formula, space group, case, functional, remark, result
InPd2U2, P4/mbm, -, PBEsol+SOC, -, net spin moment 0.7 Bohr magnetons per atom
(11-20)-oriented RhNaSe2 surface, R-3m, 3.8 Å film, TM, -, electron work function 4.2 eV
(100)-oriented TlNa2PO4 surface, I-42m, 14.1 Å film, r²SCAN+D3(BJ), -, valence band maximum below the vacuum level 5.9 eV
hcp Ru, P63/mmc, -, LDA (VWN), -, DOS near EF (about ±0.4 eV) 0.813 states/eV per atom
(11-20)-oriented Cu2AgCo3 surface, P3m1, 7.7 Å film, r2SCAN meta-GGA, "doubtful: the cells may differ in a second way, such as a distortion that only some of them made, so their differences needn't come from the stated change", E_surf 1.6 J/m^2
Ir5CuAl4, P4/mmm, "(110) surface, 4.2 Å film", HSE06 hybrid DFT, -, electron work function 5.0 eV
CuZr4C2, Cmcm, "neutral Cu(Zr) (next to 3 C), 28-atom cell", r2SCAN meta-GGA, -, average nearest-neighbor outward relaxation at the defect site 0.043 Å; maximum host-atom displacement 0.226 Å
Al2Mo3W3, Pmm2, -, GGA-PBEsol, -, DOS near EF (about ±0.4 eV) 0.413 states/eV per atom; modulus of rigidity (Hill average) 140.5 GPa; Hill-averaged Young's modulus 355.9 GPa; ν_VRH 0.267; polycrystalline P-wave velocity 5.984 km/s; transverse acoustic velocity vT in polycrystalline form 3.375 km/s
In5GaP4Sb2, Cm, "neutral Sb interstitial, 36-atom cell, from the pure elements", PET-OMAD-S (machine-learned potential), -, E_form 2.1 eV
GeBrAt, P3m1, "neutral V(At), 27-atom cell, from the pure elements", r²SCAN+rVV10, -, E_form 2.6 eV
La4As2SbBi, P2/m, -, HSE06 hybrid DFT, "doubtful: the average over energy may be far from the value at the Fermi level itself, and can even change the other way", DOS near EF (about ±0.4 eV) 0.095 states/eV per atom
(11-20)-oriented Ti3HfAs2P2 surface, P3m1, 8.9 Å film, HSE06 hybrid DFT, doubtful: it includes the strain energy of another functional's geometry, E_surf 1.8 J/m^2
(110)-oriented W4Ta5 surface, I4/mmm, 20.5 Å film, HISS, -, calculated band gap Eg 0.0 eV
Ir2WV, P4/mmm, "neutral H(i), 32-atom cell, from the pure elements", r²SCAN+SOC, -, E_form 0.2 eV
MnMg3N3, Cmcm, -, BEEF-vdW, -, maximum atom-resolved spin moment 1.768 Bohr magnetons
(100)-oriented PdCs2Te2 surface, Immm, 6.1 Å film, GGA-PBEsol, -, E_surf 0.5 J/m^2